r2SCAN meta-GGA gives a neutral V_N center in thorium hafnium nitride (ThHf₄N₆) [Cmcm] (N-rich chemical potentials) an E_f of 3.54 eV.

r2SCAN meta-GGA predicts that a neutral V_Se center in yttrium molybdenum selenide (YMo₆Se₈) [R3̄] (Se-rich chemical potentials) has an E_f of 3.01 eV.

r2SCAN meta-GGA predicts that a neutral V_Ge center in GeNTi₂ [P6₃/mmc] (Ge-rich chemical potentials) has an E_f of 1.47 eV.

r2SCAN+rVV10 gives a neutral Se vacancy in CdZn4Se5 [I-4] (Se-rich) an E_f of 3.44 eV.

r2SCAN meta-GGA gives a neutral V_La center in lanthanum platinum silicide (La₂Pt₃Si) [Pmm2] (La-rich chemical potentials) an E_f of 4.59 eV.

r2SCAN meta-GGA predicts that a neutral Fe vacancy in CeFeGe3 [I4mm] (Fe-rich) has an E_f of 0.89 eV.

r2SCAN meta-GGA predicts that a neutral Al vacancy in CsAlTe3 [P21/c] (Al-rich) has an E_f of 2.67 eV.

r2SCAN meta-GGA gives a neutral V_Cu center in AlCu₂GaS₂Se₂ [C2] (Cu-rich chemical potentials) an E_f of 0.43 eV.

r2SCAN meta-GGA predicts that a neutral V_C center in CHf₂Pb MAX phase (C-rich chemical potentials) has an E_f of 3.36 eV.

r2SCAN meta-GGA predicts that a neutral V_Rh center in calcium rhodium germanide (CaRh₃Ge₂) [P6/mmm] (Rh-rich chemical potentials) has an E_f of 1.67 eV.

r2SCAN meta-GGA predicts that a neutral V_Ca center in Ca₂Ag₅ intermetallic [Ibam] (Ca-rich chemical potentials) has an E_f of 1.69 eV.

r2SCAN meta-GGA predicts that a neutral V_Zn center in zinc zirconium nitride (ZnZr₄N₃) [P6₃/mmc] (Zn-rich chemical potentials) has an E_f of 2.03 eV.

r2SCAN+rVV10 gives a neutral V_Si center in F₅LiSi [P1̄] (Si-rich chemical potentials) an E_f of 17.65 eV.

r2SCANh predicts that a neutral V_O center in magnesium nickel oxide (Mg₃NiO₄) [Pm3̄m] (O-rich chemical potentials) has an E_f of 5.90 eV.

r2SCAN meta-GGA predicts that a neutral V_O center in bismuth manganese oxide (BiMn₂O₆) [P3̄1m] (O-rich chemical potentials) has an E_f of 1.85 eV.

r2SCAN meta-GGA gives a neutral V_Nb center in ZrNb intermetallic [P4/nmm] (Nb-rich chemical potentials) an E_f of 2.19 eV.

r2SCAN meta-GGA gives a neutral V_O center in calcium titanium iridium oxide (Ca₂TiIrO₆) [P2₁/c] (O-rich chemical potentials) an E_f of 3.73 eV.

r2SCAN meta-GGA gives a neutral O vacancy in VMoO3 [R3c] (O-rich) an E_f of 5.50 eV.

r2SCAN+U gives a neutral V_O center in lithium nickel iron oxide (Li₅Ni₂Fe₅O₁₂) [C2] (O-rich chemical potentials) an E_f of 4.02 eV.

r2SCAN meta-GGA gives a neutral N vacancy in Ba2GeN [Pnma] (N-rich) an E_f of 0.82 eV.

r2SCAN meta-GGA gives a neutral V_Mn center in MnCo₃Ga₄ intermetallic [P4/mmm] (Mn-rich chemical potentials) an E_f of 0.38 eV.

r2SCAN meta-GGA gives a neutral V_Ca center in Ca₄Sb₂Te [I4̄2d] (Ca-rich chemical potentials) an E_f of 3.43 eV.

r2SCAN meta-GGA predicts that a neutral Cd vacancy in Cd5ZnO6 [P31m] (Cd-rich) has an E_f of 5.10 eV.

r2SCAN meta-GGA gives a neutral V_S center in barium copper cadmium sulfide (Ba₂Cu₂Cd₂S₅) [C2/m] (S-rich chemical potentials) an E_f of 2.46 eV.